DFT results

Br2ClCsPb in P4/mmm by PBE (remark: doubtful: it includes the strain energy of another functional's geometry) → CsPbCl3–CsPbBr3 mixing energy (Pm-3m endmembers as reference) 1.161 meV/atom